With PBEsol ΔSCF on r²SCAN+rVV10 geometries, we obtain for an N atom (in C12H33N4Ti; bonded to H, 2 C and Ti) of reacted Ti(NEtMe)4 (turned into C12H33N4Ti (with H from the slab, on O)) on α-cristobalite SiO2(101) slab with single (Q3) silanols at a coverage of 4.9 nm⁻² (θ = 0.61 nm⁻²) (remark: not checked against measurements; other products may be lower) a core-level N 1s binding-energy shift (relative to N bonded to 2 C and Ti in gaseous Ti(NEtMe)4) of 2.32 eV.
Calculations on an N atom (bonded to 2 C and Mo; 1.8 Å above the adsorbate-free surface's top heavy atom) of intact adsorbed Mo(NMe2)4 on amorphous Si3N4 bearing 4.3 NH2 groups and 4.3 NH groups per square nanometer (θ = 0.86 nm⁻²) with PBEsol ΔSCF on r²SCAN+rVV10 geometries (remark: not checked against measurements; one small patch, and a learned potential made the glass; the surface is metastable, as it has a lower form; partly dissociated, with a bond stretched by over 18%; a bond of the surface opens) yield a core-level N 1s binding-energy shift (relative to N bonded to 2 C and Mo in gaseous Mo(NMe2)4) of -0.51 eV.
With PBEsol ΔSCF on r²SCAN geometries, we obtain for a N–vacancy defect pair (N_O–Vac_O) in C-type Sc2O3 (charge +1, atom: N with 4 Sc at 1.99 to 2.29 Å, part of the defect) (remark: such values missed their lab check) a core-level N 1s binding-energy shift (relative to N on O's site at charge -1) of 0.75 eV.
With r²SCAN ΔSCF, we obtain for an Al–H defect pair (Al_Ga–H_i) in α-GaN (charge -1, atom: N with 3 Ga at 1.91 to 1.97 Å and 1 Al at 1.92 Å, 1.9 Å from the defect) (remark: such values missed their lab check) a core-level N 1s binding-energy shift (relative to the perfect crystal) of -0.86 eV, an initial-state part of the N 1s shift (relative to the perfect crystal) of -0.97 eV and a final-state (screening) part of the N 1s shift (relative to the perfect crystal) of 0.11 eV.